| Crystal | Space group | Case | Theory | Defect formation energy [eV] |
|---|---|---|---|---|
| FeNaN | Cmc2_1 | neutral point defect v_Fe, (10-10) biaxial strain ε = -1% (indexed on the ordered crystal's axes), 24 atoms per cell, elemental reference states | PET-OMat-S (machine-learned potential) | 1.17 |